Q: What does r2SCAN+rVV10 give for Cu3SiTe4 (space group I-42m)?
A: The formation energy from the elements is -0.12 eV atom⁻¹.

Q: What does r²SCAN give for Mg16AuZr7O32 (space group P-1)?
A: The density is 4.00 g/cm^3, the E$_{hull}$ (compound itself excluded from the hull) is 114 meV atom⁻¹ and the cohesive energy (E$_{coh}$) is 5.88 eV atom⁻¹.